Calculations on monoclinic Rb3Ge3Br2ClI6 (Cm) (+1.5% equibiaxial strain in (001), other strain components zero) with DFT-PBE yield a hole eff. mass (directional harmonic avg.) of 0.062 m0.
With PBE+D3(BJ), we obtain for WMoS3Te (P3m1) (+0.75% shear strain between [1-100] and [0001]) a hole eff. mass (directional harmonic avg.) of 0.851 m0, a strain-induced change in total energy of 0.070 meV atom⁻¹ and a stress in shear of 0.177 GPa.
Calculations on alpha-quartz silicon(IV) oxide (P3_221) (at 8 GPa) with optB88-vdW (remark: doubtful) yield a hole eff. mass (directional harmonic avg.) of 4.481 m0.
With PW91, we obtain for tetragonal CsInTi2O6 (I-42m) (at 4 GPa) (remark: doubtful) a hole eff. mass (directional harmonic avg.) of 1.367 m0.
Calculations on rhombohedral Ga3AlO6 (R3) ((0001)-plane biaxial strain: -3%) with DFT-PBE yield a hole eff. mass (directional harmonic avg.) of 1.326 m0, a strain-induced change in total energy of 27.18 meV atom⁻¹ and a mean in-plane stress σ_∥ (positive = tensile) of -15.11 GPa.
Calculations on a sheet of Ge2TeSe (-1% uniaxial strain along a shortest lattice vector) with DFT (LDA) yield a hole eff. mass (directional harmonic avg.) of 0.239 m0.
Calculations on monoclinic TiSi3O8 (C2) with DFT-PBEsol (remark: doubtful) yield a hole eff. mass (directional harmonic avg.) of 2.453 m0.
With DFT-r2SCAN, we obtain for orthorhombic Pb2TiZrO6 (Amm2) a hole eff. mass (directional harmonic avg.) of 0.573 m0.
Calculations on trigonal Ca2Bi2Se5 (P-3m1) with DFT (LDA) yield a hole eff. mass (directional harmonic avg.) of 0.243 m0.
With DFT (LDA), we obtain for bismoclite (bismuth(III) oxychloride) a hole eff. mass (directional harmonic avg.) of 0.987 m0.
With LDA (VWN), we obtain for monoclinic lutetium orthotantalate (P2_1) (remark: doubtful) a hole eff. mass (directional harmonic avg.) of 2.080 m0.
With DFT-PBEsol, we obtain for trigonal HfSnS4 (P-3m1) (at 1 GPa) a hole eff. mass (directional harmonic avg.) of 0.595 m0.
With DFT-PBEsol, we obtain for monoclinic TaNbSb2O10 (Pm) (+1.5% equibiaxial strain in (100), other strain components zero) a hole eff. mass (directional harmonic avg.) of 2.013 m0, a strain-induced change in total energy of 8.705 meV atom⁻¹ and a mean in-plane stress σ_∥ (positive = tensile) of 7.030 GPa.
Calculations on Cd2SeSO8 (Amm2) (+0.8% biaxial strain in the (001) plane) with PBE+D3(BJ) yield a hole eff. mass (directional harmonic avg.) of 1.776 m0, a strain-induced change in total energy of 0.718 meV atom⁻¹ and a mean in-plane stress σ_∥ (positive = tensile) of 1.015 GPa.
With DFT-PBEsol, we obtain for monoclinic Sc2Cd3SnO8 (Cm) ([001] axis strained by +3%, remaining dimensions unchanged) a hole eff. mass (directional harmonic avg.) of 4.224 m0, a strain-induced change in total energy of 6.345 meV atom⁻¹ and an applied uniaxial stress (σ > 0 for tension) of 5.138 GPa.
Calculations on monoclinic SnGe3Si2N8 (C2) with DFT-PBEsol (remark: doubtful) yield a hole eff. mass (directional harmonic avg.) of 1.354 m0.